Computed values

Q: What does r²SCAN give for monoclinic CuY2LaO6 (Pm, no. 6) (remark: doubtful: the cell and its end members may not have kept one structure)?
A: The ΔE_mix vs. P2/m La3CuO6 and P2/m Y3CuO6 is 29.90 meV atom⁻¹.